Calculated properties

At the r2SCAN+rVV10 level, the reaction Na-O + H2O → Na-OH + H-O of one molecule with one Na-O bond in vitreous Na₂Si₂O₅ (at one 2.23 Å bond picked as typical, with the attacked Na bonded to 5 O, and the leaving O to 1 Si and 3 Na at angles of 97°, 97° and 134° to the bond, in the product) (remark: a learned potential made the glass; other bonds change too; the attacked bond doesn't fully break) shows an interatomic distance from the attacked Na center to the leaving-group O of 2.41 Å, a d(Na–O) between the attacked atom and the O from the molecule of 2.24 Å, a distance of the transferred hydrogen atom from the molecule's oxygen atom of 4.06 Å and a distance of the transferred hydrogen atom from the leaving oxygen atom of 0.97 Å.
At the RPBE//rev-vdW-DF2 level, the reaction Ti(CH3)Cl3* + AlI2* → Ti(CH3)Cl2* + AlClI2* on Al-terminated γ-TiAl(110) (remark: this method puts whole depositions too far uphill; may include the slab's own magnetism) shows a reaction energy for separately adsorbed reactants and products of 0.30 eV.
At the LAK + defect scattering theory level, Cu on Ir's site in Ir (space group Fm-3m) shows a dρ_0/dc (c → 0) of 3.80 μΩ cm per at.%.
According to ωB97M-V//ωB97X-D3(BJ), gaseous VOCl2 (name: dichlorooxovanadium) has an E(cation//cation) − E(cation//neutral) of -0.40 eV and an anion relaxation energy (E_relaxed − E_neutral geometry) of -0.36 eV.
According to r²SCAN, Ge-substituted InGaZnO₄ (R3m, 25% of the Zn sublattice, 3.1×10²¹ cm⁻³) (layered Ga/Zn ordering, periodically repeated neutral impurities, r2SCAN lattice of the pure host crystal, spin-orbit coupling not included) (remark: not checked against measurements) has a scattering potential of the dopant for conduction electrons (product of cell volume and r.m.s. matrix element, wave vector change 1.12 Å⁻¹, 2.69 eV from the band edge) of 58 eV Å³.
At the LAK + Boltzmann transport with a constant relaxation time level, ZrBi (space group Cmcm) (r2SCAN structure, axes a < b < c) (remark: the same calculation in r2SCAN missed its lab check on Hall coefficients for a constant mean free path) shows an ordinary Hall coefficient for B ∥ a and ω_cτ ≪ 1 at 295 K (R_H < 0 for electrons) of -4.79 ×10⁻¹⁰ m³/C, an ordinary R_H at 295 K (H ∥ b, low-field limit, negative if electron-like) of 6.27 ×10⁻¹⁰ m³/C, a weak-field ordinary Hall constant at 295 K for a c-axis field (positive if hole-like) of 0.723 ×10⁻¹⁰ m³/C and an ordinary Hall coefficient R_0 in the weak-field limit at 295 K, averaged over directions (negative for electron-like carriers) of 0.737 ×10⁻¹⁰ m³/C.
At the HSE06 ΔSCF on r2SCAN geometries level, a Zn atom (with a share of the trapped electrons; neighbours O at 1.95 and 2.03 Å; H at 1.78 Å; nearest metal Zn at 2.42 Å; 1.78 Å from the defect) at an O vacancy holding one H (charge -1; as H on metal; the missing O was bonded to 4 Zn; nearest metals Zn at 1.8 Å, Zn at 1.9 Å, Zn at 2.2 Å, Zn at 2.8 Å and Zn at 3.4 Å) in amorphous InZnO_x (In/Zn = 1/5) (remark: not checked against measurements; a learned potential made the glass; it may ionize in a larger cell; metals trap two of the electrons, and in HSE06 such forms are almost never as stable as charge +1; without the cell's charged background, about 0.2 eV higher per unit of positive charge) shows a Zn 2p binding energy relative to the average for zinc in the defect-free film of 0.60 eV.
According to transition-state theory on HSE06-D3(BJ)//r2SCAN+rVV10, the reaction [C5H7O2]* + Ru(tmm)(CO)3 → [C5H7O2]Ru(tmm)(CO)2* + CO (Ru(tmm)(CO)3 = tricarbonyl(trimethylenemethane)ruthenium) at a full inhibitor layer of acetylacetone (enol) (bound by Hacac + OH* → C5H7O2* + H2O; 3.6 per nm²) on amorphous Al₂O₃ surface with an OH density of 7.2 nm⁻² (cell footprint 1.11 nm², gas pressure set to 10 Pa) (remark: not checked against measurements; an unconfirmed saddle; one patch of a glass that a learned potential made; the slab has a lower form; with estimated vibrations) has a log10 of the net turnover frequency in s⁻¹ at 150 °C, neglecting competing reactions of -17.6, a log10 of the net turnover frequency in s⁻¹ at 250 °C, neglecting competing reactions of -14.5 and a log10 of the net turnover frequency in s⁻¹ at 350 °C, neglecting competing reactions of -12.4.
At the r2SCAN ΔSCF level, substitutional P on the Si site in zinc-blende Si₀.₅Ge₀.₅ (an ordered alloy, charge +1, atom: Ge with 1 P at 2.41 Å and 3 Si at 2.41 Å, 2.4 Å from the defect) (remark: such values missed their lab check; metastable, as the same atoms form a lower defect; one k-point can split like atoms by about 0.3 eV) shows a Ge 2p binding energy shift with respect to the pristine bulk of 0.69 eV, an initial-state contribution to the Ge 2p core-level shift relative to the perfect crystal of 0.67 eV and a ΔE_B(Ge 2p) due to final-state effects (vs. the pristine host) of 0.02 eV.
At the ωB97M-V with measured sublimation enthalpies and rev-vdW-DF2's formation energy of the solid level, the reaction CoCp(CO)2(g) + 6 SiH2Cl2(g) → CoSi2(s) + 4 SiHCl3(g) + 5/2 C2H2(g) + 2 CO(g) + 4 H2(g) (remark: this method missed its lab check) shows a ΔH_rxn(298 K) of 2.76 eV.
At the r²SCAN level, wurtzite GaN:Ge with 12.5% cation-site substitution and 4.17% of cation sites vacant for charge compensation (σ = 0, single SQS configuration, Ga₄₀Ge₆N₄₈) (remark: the same calculation in r2SCAN+rVV10 missed its lab check) shows an ε∞ (E ⊥ c) of 5.39 and an ε_zz^∞ (z ∥ c) of 5.54.
According to ωB97M-V/SMD//B3LYP-D4, the aqueous oxidation of the Si-Si bond of Si(SiH3)(NH2)(OH)-SiH3 (a cluster model of silicon with nitrogen) by HO2⁻ (multistep oxidation in 1 M etchant with 3 extra explicit solvent waters) (remark: this method missed its lab check) has a free energy of the pre-reaction complex with respect to the isolated reactants at 25 °C of -3.5 kJ/mol, a ΔG of TS1 for Si-O bond formation at 25 °C with respect to the separate reactants of 20.8 kJ/mol, a G(adduct intermediate) − G(separated reactants) at 25 °C of 1.0 kJ/mol, a second transition-state free energy at 25 °C for silicon–oxygen bond formation with hydrogen transfer and cleavage of the Si–Si and O–O bonds, referenced to infinitely separated reactants of 17.0 kJ/mol and a Gibbs free energy of the product complex relative to the separated reactants at 25 °C of -550.3 kJ/mol.
According to TASK, H interstitial defect in the vicinity of the monoclinic HfO₂(001)/a-SiO₂ interface (distance to interface 2 = 0.5 Å, in a-SiO₂, CN(O) = 1 at q = +1, CN(Hf) = 2 at q = -1) (remark: one site in one model; the H stays a proton, with its electrons on the stack's own atoms; the same calculation in HSE06 missed its lab check) has a defect effective U parameter centered on charge state 0 of -2.06 eV.
At the rev-vdW-DF2 with HSE06 band edges level, a Cu interstitial defect in rhombohedral AlF₃ (Δμ_i = 0 for all elements, relative to the elemental phases) (remark: a lower state may be missing; not checked against measurements) shows a defect formation energy with E_F halfway between the VBM and CBM of 2.42 eV and a thermodynamically stable charge state at E_F = E_VBM + E_g/2 of 1 e.
According to r2SCAN+rVV10, Ta ad-cluster of 6 atoms on Mo(110) (adsorbed without reacting with the surface) (remark: this method missed its lab check) has an energy of the heaped or upright form less the flat-lying form of 1.29 eV.
According to rev-vdW-DF2//r2SCAN+rVV10, initially bare Si(100), with buckled dimers (p(2×2)), after adsorbing 3.4 F per nm² (1.18 nm² cell) (remark: r2SCAN+rVV10 missed its lab check on level shifts) has a change in vacuum level on surface modification, aligned to the potential in the slab interior of 0.62 eV.
According to ωB97X-D3(BJ), gaseous Mn(allyl)⁻ (sextet, anion of: (allyl)manganese) has a min. Mn-C distance (centre to ligand) of 2.604 Å and a longest center-to-ligand Mn–C distance of 2.652 Å.
According to B3LYP-D4/C-PCM, F⁻-assisted hydrolysis of the Si–O bond in Si(OH)F₂-OSiH₃ (SiO₂ cluster model) in aqueous solution (associative attack at 1 molar etchant, with 3 more water molecules included explicitly) (remark: this method missed its lab check) has a Gibbs free energy increase at 25 °C between the two points that define the ωB97M-V barrier of 45.9 kJ/mol.
According to HSE06 (relaxed in HSE06), a-InGaZnO (In:Ga:Zn = 4:2:3) with one O atom replaced by F (O site originally coordinated by Ga (1.83 Å), Zn (2.03 Å) and In (2.18 Å)) (remark: a learned potential made the glass; not checked against measurements; one site in one model) has an energy change on filling the oxygen vacancy from ½F₂ (charge 0 before and +1 after, Fermi level at the conduction band edge, negative if favourable) of -4.91 eV.
At the HSE level, an N vacancy near the interface of Si3N4 on the polar faces of GaN (3.4 Å into the amorphous Si3N4 from interface 1, the Ga face, (0001), of GaN against Si3N4, at a site bonded to 3 Si) (remark: one site in one model; this method missed its lab check) shows an isotropic part of the 29Si hyperfine tensor at the atom with the largest spin, charge state 0 of -382.2 MHz.
According to r²SCAN, a Zn atom (bonded to 4 O; 3.89 Å from the defect) at interstitial H (charge -1; as a hydroxyl; nearest metals In at 2.6 Å, In at 2.7 Å, In at 2.7 Å, Zn at 2.9 Å and Zn at 3.1 Å) in amorphous InZnO_x (In/Zn = 1/1) (remark: not checked against measurements; a learned potential made the glass; metals trap two of the electrons, and in HSE06 such forms are almost never as stable as charge +1; includes a lasting rearrangement of the glass; without the cell's charged background, about 0.2 eV higher per unit of positive charge; with the core hole its sign may differ) has a ΔE_B(Zn 1s, initial state) with respect to the pristine-film Zn average of 0.03 eV and an initial-state Zn 1s core-level shift (CLS) from the same atom's binding energy in the pristine structure of 0.21 eV.
According to r2SCAN ΔSCF on r2SCAN+rVV10 geometries, a Cl atom (bonded to Nb; Cl-Nb 2.32 Å; one of 2 alike) of gaseous niobium pentachloride (NbCl5) (isolated molecule) (remark: its lab check passed, but lacked some of these elements) has a Cl 2p3/2 ionization potential (IP, relative to vacuum, aligned to one experimental line) of 205.43 eV, a ΔBE(Cl 2p3/2) vs. Cl bonded to H in HCl(g) of -1.96 eV, a Cl 2p3/2 CLS in the initial-state approximation, relative to Cl bonded to H in isolated HCl molecules of 0.01 eV and a core-hole screening part of the Cl 2p3/2 CLS relative to Cl bonded to H in an isolated HCl molecule of -1.97 eV.
According to HSE, a complex of substitutional F on the C site and an O interstitial defect in 4H-SiC (4H polytype, charge 0, spin 1/2, on the quasi-cubic site of C, about Cs symmetry, nucleus: F with 2 Si at 1.77 Å, part of the defect, 1.77 Å from the atom with the most spin) (remark: probably depends on the cell's size) has an atomic spin population (Voronoi partitioning) of 0.019 electrons, a s-orbital spin population in the atom's PAW sphere of 0.005 electrons and a l = 1 component of the spin population in the atom's PAW sphere of -0.001 electrons.
According to ωB97M-V//r2SCAN+rVV10, EtNH2 adsorbed on bare anatase TiO2(101) (0.86 intact molecules per nm²) has an E_ad (negative values indicate attraction to the surface) of -1.53 eV.
According to RPBE//r2SCAN+rVV10, the etch step *AlF + HF(g) → *AlF-F + H (on 1 N) (HF splitting its H-F bond) on AlN(10-10) surface passivated with one fluorine atom on every top-layer aluminum and one hydrogen atom on every top-layer nitrogen (simulation cell of 0.93 nm²) (remark: not checked against measurements) has an initial-state adsorption energy E_ad (negative for binding) of -0.15 eV and a ΔE_rxn from isolated reactants to product of 0.70 eV.
At the r2SCAN+rVV10 level, the reaction [C2H3O2]* + Ru(chd)(CO)3 → [C2H3O2]Ru(chd)(CO)2* + CO (Ru(chd)(CO)3 = tricarbonyl(1,3-cyclohexadiene)ruthenium) at a full inhibitor layer of acetic acid (bound by AcOH → C2H3O2* + ½ H2; 7.6 per nm²) on pristine Ru(0001) (A = 1.57 nm² per cell) (remark: not checked against measurements; an unconfirmed saddle) shows a transition-state energy relative to the separated reactants of 1.92 eV and an activation energy from the adsorbed state of 2.38 eV.
According to TASK, a near-interface Si dangling bond with two Si neighbours and one O neighbour in La:HfO₂/SiO₂/Si(001) (distance from interface 4 0.4 Å, within Si, underside (001) face adjoining SiO₂) (remark: one site in one model; shallow levels aren't counted) has a most stable defect charge state with the Fermi energy at the top of the silicon valence band of 0.00 e and a stable charge state with the Fermi level at the conduction band minimum of Si of -1 e.
At the r2SCAN+rVV10 level, one Ne atom on free-standing monolayer h-BN with a divacancy (at the equilibrium physisorption geometry) shows a distance from the midplane of the sheet of 3.03 Å, an in-plane offset d_∥ relative to the defect center of 3.59 Å, a Ne Bader charge of -0.01 e, a shortest guest–sheet Ne–B distance of 3.04 Å, a shortest guest–sheet Ne–N distance of 3.28 Å and a maximum atomic displacement in the sheet of 0.02 Å.
At the r2SCAN-D4//ωB97X-D3(BJ) level, the gas-phase dissociation GaCpCl2 → GaCpCl + Cl (remark: not checked against measurements) shows a D_0 of 4.13 eV.
According to r2SCAN-D4//ωB97X-D3(BJ), the gas-phase electron-impact dissociative ionization e + SiH₂(AsH₃) → SiH₂⁺ + AsH₃ + 2e (remark: not checked against measurements) has a 0 K thermochemical threshold energy of 9.84 eV.
According to ωB97X-D3(BJ), gaseous Ir(MeCp)(CO)2⁻ (doublet, anion of: dicarbonyl(methylcyclopentadienyl)iridium) has a minimum Hirshfeld spin population on a single CO ligand of 0.14 and a highest Hirshfeld spin density on any one CO ligand of 0.30.
At the transition-state theory on rev-vdW-DF2//r2SCAN+rVV10 level, the reaction O-H* + HfCp2Cl2 → O-Hf(C5H5)Cl2* + CpH (HfCp2Cl2 = dichlorobis(cyclopentadienyl)hafnium) at a full inhibitor layer of butanethiol (bound by BuSH + OH* → C4H9S* + H2O; 3.3 per nm²) on amorphous HfO₂ surface with an OH density of 6.7 nm⁻² (cell footprint 1.19 nm², gas pressure set to 10 Pa) (remark: not checked against measurements; a surface atom is drawn up, over an unknown barrier; from a constrained structure, not a true saddle; one patch of a glass that a learned potential made; with estimated vibrations) shows a log10 of the net turnover frequency in s⁻¹ at 150 °C, neglecting competing reactions of -20.9, a log10 of the net turnover frequency in s⁻¹ at 250 °C, neglecting competing reactions of -17.4 and a log10 of the net turnover frequency in s⁻¹ at 350 °C, neglecting competing reactions of -14.9.